## VMoO₅ (space group Cm, monoclinic), Se_O (next to 1 Mo), 1-in-20 replacement
rev-vdW-DF2 results
electronic density of states near the Fermi level (within about 0.4 eV): 0.343 states/eV per atom

## Ag₂GeS₂Se (1 0 0) surface (space group Cmc2₁, orthorhombic), t_film = 17.7 Å
GGA-PBEsol results
ionisation energy: 5.39 eV

## HfZrCr₄ (space group F-43m, cubic)
DFT-LDA results
electronic density of states near the Fermi level (within about 0.4 eV): 0.814 states/eV per atom

## MoSiC₂ (space group P-4m2, tetragonal)
MACE-MPA-0 (machine-learned potential) results
G_Hill: 68.82 GPa
aggregate Young's modulus Y (VRH): 179.6 GPa
elastic tensor component C11: 282.8 GPa
elastic tensor component C12: 45.39 GPa
elastic tensor component C13: 111.6 GPa
elastic tensor component C33: 290.9 GPa

## In₃Al₄P₆As (space group Cm, monoclinic)
HSE results
calculated largest energy gap near the Fermi level: 2.160 eV
calculated energy gap between occupied and unoccupied states: 2.160 eV

## KTcCl₃ (space group Cc, monoclinic), neutral v_K (site 1 of 2), cell size N_atoms = 40
HSE results
calculated largest energy gap near the Fermi level: 1.288 eV
calculated energy gap between occupied and unoccupied states: 1.197 eV
M_tot per cell: 1 Bohr magnetons
max. atomic spin moment ms: 0.708 Bohr magnetons

## TiNbSi₄ (1 0 0) surface (space group C2/m, monoclinic), t_film = 20.4 Å
HSE results
remark: doubtful: it includes the strain energy of another functional's geometry
surface energy γ: 1.69 J/m2

## BaThSb2 (space group R-3m), (11-20) surface, 4.6 Å film
r²SCAN results
average nearest-neighbor distance: 3.132 Å
film thickness measured between the outermost atomic centers: 2.456 Å
minimum interatomic distance: 3.032 Å

## monoclinic ZrO₂, Ga_Zr, 1-in-8 replacement
TM results
max. atomic spin moment ms: 0.223 Bohr magnetons

## Ta₄Co₅ (1 0 0) surface (space group I4/mmm, tetragonal), t_film = 16.0 Å
GGA-PBEsol results
electronic density of states near the Fermi level (within about 0.2 eV): 0.946 states/eV per atom

## HfZr₂Cu (space group P4/mmm, tetragonal), neutral Cu_Zr, cell size N_atoms = 32
r²SCAN results
electronic density of states near the Fermi level (within about 0.4 eV): 0.876 states/eV per atom

## MgLa₂Y (1 0 0) surface (space group I-4m2, tetragonal), t_film = 9.9 Å
r2SCAN+rVV10 results
remark: doubtful: it includes the strain energy of another functional's geometry
surface energy γ: 0.92 J/m2

## Ca₃PbGe₂O₈ (space group C2, monoclinic)
HSE results
mean atomic volume: 14.6 Å³ per atom

## Nb2VMo (space group Fm-3m), (110) surface, 8.9 Å film
GAM results
remark: doubtful: it includes the strain energy of another functional's geometry
surface energy γ: 2.82 J/m2

## Mg₂Zn₃SSe₄ (11-20) surface (space group R3m, rhombohedral), t_film = 6.0 Å
HISS results
calculated lowest direct band-gap energy E_dir: 3.714 eV

## Pb₃S₂Se (1 0 0) surface (space group P2₁/m, monoclinic), t_film = 14.6 Å
GGA-PBEsol results
EA: 4.09 eV